Simulation summary

bare m-HfO2(-111) surface, surface Hf atom (bonded to 7 O; 1.4 Å below the surface's top heavy atom; one of 3 alike) by HSE06 ΔSCF on r2SCAN+rVV10 geometries (remark: its lab check passed, but had no case like this; less sure for a transition metal in a compound) → core-level Hf 4f7/2 binding-energy shift (relative to the substrate's own line) -0.24 eV